Crystal & Space group & measured & Functional & Result \\
\hline
CaAl$_{2}$O(BO$_{3}$)$_{2}$ & R$\bar{3}$c & - & r²SCAN & electron occupation of the 3p subshell per aluminum atom 0.7; occupied Al 3p band center relative to the valence band maximum -3.33 eV; electron occupation of the 2p subshell per boron atom 1.0; occupied B 2p band center relative to the valence band maximum -4.58 eV; electron occupation of the 2p subshell per oxygen atom 5.1; occupied O 2p band center relative to the valence band maximum -2.66 eV \\
kurgantaite (SrCaB$_{5}$O$_{9}$Cl·H$_{2}$O) & - & - & r²SCAN & electron effective mass m$_{e}$* at 11° to [1$\bar{1}$0] 0.49 m_0; electron effective mass m$_{e}$* at 10° to [111] 0.56 m_0; electron effective mass at 15° from the normal to the ab plane 0.65 m_0 \\
K$_{2}$WO$_{2}$(P$_{2}$O$_{7}$) & C2/c & - & r²SCAN & electron occupation of the 2p subshell per oxygen atom 5.0; occupied O 2p band center relative to the valence band maximum -2.37 eV \\
Cs$_{2}$FeSnBr$_{6}$ & Immm & - & r2SCAN+U+rVV10 & spacing between the uppermost valence band and the next one of like spin 0.27 eV \\
ScTiFe4 & F-43m & - & r²SCAN & orbital-resolved DOS at E$_{F}$ for Sc 3d (eV⁻¹ per Sc atom) 0.25; orbital-resolved DOS at E$_{F}$ for Ti 3d (eV⁻¹ per Ti atom) 0.31; orbital-resolved DOS at E$_{F}$ for Fe 3d (eV⁻¹ per Fe atom) 0.34 \\
FeMoN$_{2}$ & P6$_{3}$/mmc & - & r²SCAN & volume 9.7 A^3/atom \\
Y$_{2}$Zr$_{3}$Ga$_{4}$ & P2$_{1}$/c & - & r²SCAN & bulk resistivity times mean free path along the axis where the product is largest 52.6 ×10⁻¹⁶ Ω m²; spin polarization of the current 60 % \\
Ag$_{2}$ZnBr$_{4}$ & I$\bar{4}$2m & - & r2SCAN+rVV10 & volume 29.1 A^3/atom \\
IrPt & R$\bar{3}$m & - & r²SCAN & mean atoms-in-molecules (AIM) basin volume for Ir 14.3 Å^3; mean atoms-in-molecules (AIM) basin volume for Pt 15.2 Å^3 \\
CePaTe$_{4}$ & Imm2 & - & r2SCAN+rVV10 & m(Ce) 1.04 μB; m(Pa) 0.84 μB \\
Na$_{2}$H$_{2}$P$_{2}$O$_{6}$·6H$_{2}$O & C2/c & Na2H2P2O6(H2O)6 (phase not stated): density = 1.84 g/cm³ (monoclinic) & r2SCAN+rVV10 & G 16.3 GPa; elastic modulus (E) 42.0 GPa; Poisson's ratio 0.29; crystal density 1.95 g/cc; modulus of hydrostatic compression 33.4 GPa; universal elastic anisotropy (A$_{U}$) 0.23 \\
Rb$_{14}$Ba$_{2}$O$_{9}$ & P$\bar{3}$ & - & HSE06 & calculated band gap E$_{g}$ 2.55 eV \\